Calculated properties

With rev-vdW-DF2, we obtain for trigonal Sn6C5Ge [No. 156] a V/N of 18 Å³/atom. Calculations on trigonal NiCuAl3 [No. 156] with DFT-PBE yield a V/N of 14 Å³/atom. With DFT-r2SCAN, we obtain for Pb3HfTiO7 [I4mm] a V/N of 14 Å³/atom. With DFT-PBEsol, we obtain for orthorhombic TaSbO5 [No. 65] (at 10 GPa) a V/N of 17 Å³/atom.